Simulation summary

Crystal, Symmetry, Case, Theory, Remark, Result
tantalum nitride (TaN), P-6m2, "dissolved Be, rich limits set by the pure elements or spontaneous vacancies, ignoring other compounds", r²SCAN, this method missed its lab check; may not be converged with the cell's size; this route is in doubt, "activation energy for N-vacancy-mediated diffusion at equilibrium under Ta-rich conditions, referenced to the most stable site 6.25 eV; N-rich equilibrium activation enthalpy of diffusion via V_N, with its most stable site as the zero of energy 13.78 eV"
solid Y(C12H24N3)3 (C12H24N3 has SMILES CC(C)N=C([N-]C(C)C)N1CCCCC1), -, "molecular crystal, space group P-1, 2 formula units per primitive cell, hypothetical packing copied from the Ce analogue", PBE0-D4//rev-vdW-DF2, the same calculation in rev-vdW-DF2 missed its lab check on differences between like compounds, sublimation energy at 0 K without ZPE 145.6 kJ/mol; sublimation enthalpy at 298 K from the static energy with a −2RT correction 140.6 kJ/mol; D4 dispersion contribution to the static sublimation energy 184.0 kJ/mol
bixbyite indium(III) oxide, -, "C–Ti defect pair (C(O)–Ti(In)), in its lowest form at each charge", r²SCAN, not checked against measurements, "relaxation volume of the defect with charge +2, electron chemical potential at the VBM 0.6 Å³; trace of the relaxation volume tensor for q = +2, EF at the CBM 11.4 Å³"
a-Ga-Zn-O (cation ratio Ga:Zn = 1:1), -, "Zn atom (with a share of the trapped electrons; neighbours O at 1.95, 2.04 and 2.34 Å; nearest metal Ga at 2.41 Å; 2.73 Å from the defect) at interstitial H (charge -1; as a hydroxyl; nearest metals Zn at 2.2 Å, Ga at 2.5 Å, Zn at 2.5 Å, Zn at 2.7 Å and Ga at 3.0 Å)", r²SCAN, "such values missed their lab check; a learned potential made the glass; metals trap two of the electrons; the sign means little, as η is near 1", QCC C_Q for Zn-67 26.8 MHz; EFG asymmetry parameter η 0.91